{"compound": "bare TiN(100)", "system": "reaction [C4H9S]* + WOCl4 → Cl* + [C4H9S]WOCl3 at a full inhibitor layer of butanethiol (bound by BuSH → C4H9S* + ½ H2; 5.6 per nm²), 1.78 nm² cell", "method": "rev-vdW-DF2//r²SCAN+rVV10", "remark": "not checked against measurements; other bonds change too; the reference layer relaxed to a lower form", "overall energy change of reaction from isolated reactants to isolated products [eV]": 0.76}
{"compound": "clean (111) surface of copper", "system": "reaction [C2H3O2]* + Ru(chd)(CO)3 → [C2H3O2]Ru(chd)(CO)2* + CO (Ru(chd)(CO)3 = tricarbonyl(1,3-cyclohexadiene)ruthenium) at a full inhibitor layer of acetic acid (bound by AcOH → C2H3O2* + ½ H2; 6.7 per nm²), less one molecule per cell,, 1.48 nm² cell, gas at 10 Pa", "method": "transition-state theory on r²SCAN+rVV10", "remark": "not checked against measurements; an unconfirmed saddle; with estimated vibrations", "log10(r_net / s⁻¹) per site at 150 °C, competing reactions neglected": -18.8, "log10(r_net / s⁻¹) per site at 250 °C, competing reactions neglected": -15.5, "log10(r_net / s⁻¹) per site at 350 °C, competing reactions neglected": -13.3}
{"compound": "4H-SiC(0001), with one H on each top Si atom", "system": "reaction Si-H* + Hf(MeCp)2Me(OMe) → Si-OMe* + HfH(MeCp)2Me (Hf(MeCp)2Me(OMe) = methoxo(methyl)bis(methylcyclopentadienyl)hafnium), 0.98 nm² cell, gas at 10 Pa", "method": "transition-state theory on optB88-vdW//r²SCAN+rVV10", "remark": "r2SCAN+rVV10 missed its lab check on sticking probabilities; a lower path may exist; on the hexagonally stacked one of this polytype's two terraces; with estimated vibrations", "log10 of the first-order rate constant for reaction of the adsorbed species, in s⁻¹, at 250 °C": -16.5}
{"compound": "clean (110) surface of tungsten", "system": "bis(acetylacetonato)dioxomolybdenum adsorbed on a full inhibitor layer of butanethiol (bound by BuSH → C4H9S* + ½ H2; 6.1 per nm²), less one molecule per cell,, 1.48 nm² cell", "method": "r²SCAN+rVV10", "remark": "not checked against measurements; the reference layer relaxed to a lower form", "energy of molecular adsorption, with negative values meaning bound [eV]": -0.92}
{"compound": "amorphous HfO₂ with 6.7×10¹⁴ OH/cm²", "system": "reaction [C4H10O3Si]H* + HfCl4 → [C4H10O3Si]HfCl3* + HCl at a full inhibitor layer of butyltrihydroxysilane (bound by Si(nBu)(OH)3 + OH* → SiC4H11O3* + H2O; 4.2 per nm²), less one molecule per cell,, 1.19 nm² cell, gas at 10 Pa", "method": "transition-state theory on HSE06-D3(BJ)//r²SCAN+rVV10", "remark": "not checked against measurements; an unconfirmed saddle; one patch of a glass that a learned potential made; the reference layer relaxed to a lower form; with estimated vibrations", "log10(r_net / s⁻¹) per site at 150 °C, competing reactions neglected": -2.6, "log10(r_net / s⁻¹) per site at 250 °C, competing reactions neglected": 0.4, "log10(r_net / s⁻¹) per site at 350 °C, competing reactions neglected": 2.3}
{"compound": "clean (0001) surface of ruthenium", "system": "reaction [C2H5S]* + Hf(NMe2)4 → NMe2* + [C2H5S]Hf(NMe2)3 (Hf(NMe2)4 = tetrakis(dimethylamido)hafnium) at a full inhibitor layer of diethyl disulfide (bound by Et2S2 → 2 C2H5S*; 2.5 per nm²), 1.57 nm² cell", "method": "r²SCAN+rVV10", "remark": "not checked against measurements; from a constrained structure, not a true saddle", "TS energy relative to separated reactants [eV]": 1.09, "energy barrier with respect to the adsorbed state [eV]": 1.78}
{"compound": "amorphous SiO₂ with 4.1×10¹⁴ OH/cm²", "system": "reaction O-[C3H9Si]* + ZrCp(NMe2)3 → O-Zr(C5H5)(NMe2)2* + [C3H9Si]NMe2 (ZrCp(NMe2)3 = (cyclopentadienyl)tris(dimethylamido)zirconium) at a full inhibitor layer of (dimethylamino)trimethylsilane (bound by SiMe3(NMe2) + H* → SiC3H9* + C2H7N; 2.8 per nm²), less one molecule per cell,, 1.45 nm² cell", "method": "ωB97M-V//r²SCAN+rVV10", "remark": "not checked against measurements; one patch of a glass that a learned potential made; the slab has a lower form", "overall energy change of reaction from isolated reactants to isolated products [eV]": -0.01}
{"compound": "amorphous Ta2O5 with 4.7 OH per nm², carrying the product of O-H* + Ru(acac)3 → O-Ru(acac)2* + Hacac", "system": "reaction Ru(acac)2* + H2 → RuH(acac)* + Hacac, 1.27 nm² cell, gas at 10 Pa", "method": "transition-state theory on optB88-vdW//r²SCAN+rVV10", "remark": "not checked against measurements; one patch of a glass that a learned potential made; the slab has a lower form", "Arrhenius activation energy for desorption of the gaseous product at 250 °C [eV]": 0.61, "common logarithm of k_des in s⁻¹ for the volatile product at 250 °C": 12.7}
{"compound": "rutile SnO₂(110), hydroxylated (terminal OH: 4.7 nm⁻², bridging OH: 4.7 nm⁻²)", "system": "reaction O-H* + MoCl5 → O-MoCl4* + HCl at a full inhibitor layer of (dimethylamino)trimethylsilane (bound by SiMe3(NMe2) + H* → SiC3H9* + C2H7N; 2.3 per nm²), less one molecule per cell,, 1.29 nm² cell", "method": "rev-vdW-DF2//r²SCAN+rVV10", "remark": "not checked against measurements; sensitive to the slab's thickness", "TS energy relative to separated reactants [eV]": -0.30, "energy barrier with respect to the adsorbed state [eV]": 0.84, "TS energy on the inhibited surface relative to that on the uninhibited surface, each at its best site [eV]": 0.61, "ΔE_rxn (separated reactants → adsorbed products) [eV]": -1.11, "overall energy change of reaction from isolated reactants to isolated products [eV]": -0.90}
{"compound": "hydroxylated monoclinic ZrO2(-111), with 4.5 bridging OH per nm², carrying the product of O-H* + Ru(cymene)(chd) → O-Ru(cymene)(chd·H)*", "system": "reaction Ru(cymene)(chd·H)* + H2 → Ru(chd·H)(H2)* + cymene (with the co-reactant's H-H bond parted), 1.33 nm² cell, gas at 10 Pa", "method": "transition-state theory on rev-vdW-DF2//r²SCAN+rVV10", "remark": "not checked against measurements; a higher saddle may lie on the way; a lower path may exist; the adsorbed product is no minimum; the saddle covers only part of the step", "log10(r_net / s⁻¹) per site at 150 °C, competing reactions neglected": -12.8, "log10(r_net / s⁻¹) per site at 250 °C, competing reactions neglected": -8.6, "log10(r_net / s⁻¹) per site at 350 °C, competing reactions neglected": -5.8, "log10(r_net / s⁻¹) per site at 450 °C, competing reactions neglected": -3.9}
{"compound": "β-Si₃N₄(0001) surface terminated with 6.0 Si-H and 6.0 NH groups per nm²", "system": "reaction N-H* + Hf(NMe2)4 → N-Hf(NMe2)3* + HNMe2 (Hf(NMe2)4 = tetrakis(dimethylamido)hafnium), 1.50 nm² cell, gas at 10 Pa", "method": "transition-state theory on optB88-vdW//r²SCAN+rVV10", "remark": "r2SCAN+rVV10 missed its lab check on sticking probabilities", "log10(r_net / s⁻¹) per site at 150 °C, competing reactions neglected": -9.9, "log10(r_net / s⁻¹) per site at 250 °C, competing reactions neglected": -9.4, "log10(r_net / s⁻¹) per site at 350 °C, competing reactions neglected": -9.0, "log10(r_net / s⁻¹) per site at 450 °C, competing reactions neglected": -8.7}
{"compound": "amorphous MoO₃, OH coverage 4.1 nm⁻² (native MoOx model)", "system": "tricarbonyl(trimethylenemethane)ruthenium adsorbed on a full inhibitor layer of aniline (bound by aniline + OH* → C6H6N* + H2O; 2.7 per nm²), 1.46 nm² cell, gas at 10 Pa", "method": "transition-state theory on r²SCAN+rVV10", "remark": "not checked against measurements; one patch of a glass that a learned potential made; with estimated vibrations", "log10 of the equilibrium fractional coverage by the intact molecule at 250 °C, ignoring reactions": -7.0}
{"compound": "clean (111) surface of platinum", "system": "reaction Ru(cymene)(chd) → Ru(chd)* + cymene* (Ru(cymene)(chd) = (1,3-cyclohexadiene)(p-cymene)ruthenium), 1.07 nm² cell", "method": "RPBE//r²SCAN+rVV10", "remark": "r2SCAN+rVV10 missed its lab check on barriers; crowded by its periodic images; from a constrained structure, not a true saddle; its electronic state is in doubt; the adsorbed molecule has a nearly broken bond", "energy barrier with respect to the adsorbed state [eV]": 0.08}
{"compound": "clean (110) surface of molybdenum", "system": "H2 adsorbed on a full inhibitor layer of benzenethiol (bound by PhSH → C6H5S* + ½ H2; 2.0 per nm²), 1.54 nm² cell", "method": "optB88-vdW//r²SCAN+rVV10", "remark": "r2SCAN+rVV10 missed its lab check on layers' densities and losses; includes a rearrangement of the surface", "energy of molecular adsorption, with negative values meaning bound [eV]": -0.18}
{"compound": "amorphous Al2O3 with 7.2 OH per nm²", "system": "reaction O-H* + MoO2(acac)2 → O-MoO2(acac)* + Hacac (MoO2(acac)2 = bis(acetylacetonato)dioxomolybdenum) at a full inhibitor layer of acetylacetone (enol) (bound by Hacac + OH* → C5H7O2* + H2O; 3.6 per nm²), less one molecule per cell,, 1.11 nm² cell, gas at 10 Pa", "method": "transition-state theory on HSE06-D3(BJ)//r²SCAN+rVV10", "remark": "not checked against measurements; crowded by its periodic images; from a constrained structure, not a true saddle; one patch of a glass that a learned potential made; the inhibitors move aside, over an unknown barrier; the slab has a lower form; the top may be a constrained point on the way into the layer; with estimated vibrations", "Arrhenius activation energy of the reaction from the adsorbed state at 250 °C [eV]": 1.15, "log10 of the first-order rate constant for reaction of the adsorbed species, in s⁻¹, at 250 °C": -1.1}
{"compound": "Si(100)-(2×1) with Cl-Si-Si-Cl surface dimers (one Cl per dimer atom)", "system": "reaction RuO4 → RuO3* + O* (opening one of the surface's Si-Si bonds, with one of its O inserted into a bond of the surface), 1.18 nm² cell, gas at 10 Pa", "method": "transition-state theory on r²SCAN+rVV10", "remark": "this method missed its lab check on sticking probabilities; a higher saddle may lie on the way; a lower, reacted state exists; a structure isn't fully relaxed; the product isn't quite the equation's", "log10(k_rev/s⁻¹) at 250 °C": 8.0}